First-principles data

Q: What does hybrid DFT (HSE06) give for a platinum substitutional on gallium (Pt_Ga) in wurtzite GaN (space group P6₃mc, hexagonal) (charge -1, 2 unpaired electrons) (remark: its small supercell probably lowers the symmetry)?
A: The on-site IFC of Pt (softest axis) is 8.4 eV/Å², the on-site IFC of Pt (intermediate axis) is 8.6 eV/Å² and the on-site force constant of Pt along the stiffest direction is 12.2 eV/Å².